DFT results

With HSE06 on r²SCAN geometries, we obtain for a Zn atom (bonded to 4 O; 3.87 Å from the defect) at an O vacancy holding two H (charge 0; as two H on metals; the missing O was bonded to 4 Zn; nearest metals Zn at 1.9 Å, Zn at 1.9 Å, Zn at 2.3 Å, Zn at 2.4 Å and Zn at 3.1 Å) in amorphous In-Zn oxide (In:Zn = 1:5) (remark: such values missed their lab check; a learned potential made the glass) a quadrupole coupling C_Q of ⁶⁷Zn of 37.5 MHz.
Calculations on a Zn atom (bonded to 4 O; 3.44 Å from the defect) at an O vacancy with one H 3.8 Å away (charge -1; as H on metal; the missing O was bonded to 1 In, 1 Ga and 2 Zn; the metals nearest to the vacant site are Zn at 1.6 Å, In at 1.6 Å, Zn at 2.1 Å, Zn at 2.4 Å and Ga at 2.9 Å) in In-Ga-Zn oxide (amorphous, 1:1:4 metal atomic ratio) with DFT (r2SCAN) (remark: such values missed their lab check; a learned potential made the glass; it may ionize in a larger cell; metals trap two of the electrons, and in HSE06 such forms are almost never as stable as charge +1; the sign means little, as η is near 1) yield a quadrupole coupling C_Q of ⁶⁷Zn of -23.3 MHz and a field-gradient asymmetry η of 0.90.
With LAK on r²SCAN geometries, we obtain for a Zn atom (with a share of the trapped electrons; neighbours O at 1.92, 2.22 and 2.30 Å; nearest metal Zn at 2.39 Å; 1.66 Å from the defect) at an O vacancy holding one H (charge -1; as H on metal; the missing O was bonded to 1 Ga and 3 Zn; nearest metals Zn at 1.7 Å, Ga at 1.7 Å, Zn at 1.8 Å, Zn at 2.1 Å and Zn at 3.7 Å) in amorphous GaZnO_x (Ga/Zn = 1/1) (remark: such values missed their lab check; a learned potential made the glass; it may ionize in a larger cell; metals trap two of the electrons) a quadrupole coupling C_Q of ⁶⁷Zn of -34.8 MHz and a field-gradient asymmetry η of 0.29.
Calculations on a Zn atom (bonded to 4 O; 3.90 Å from the defect) at an O vacancy holding one H (charge +1; as H on metal; the missing O was bonded to 2 Ga and 2 Zn; nearest metals Zn at 1.8 Å, Ga at 1.9 Å, Ga at 2.4 Å, Zn at 2.4 Å and Ga at 3.5 Å) in In-Ga-Zn oxide (amorphous, 1:3:6 metal atomic ratio) with HSE06 on r²SCAN geometries (remark: such values missed their lab check; a learned potential made the glass) yield a quadrupole coupling C_Q of ⁶⁷Zn of -28.3 MHz.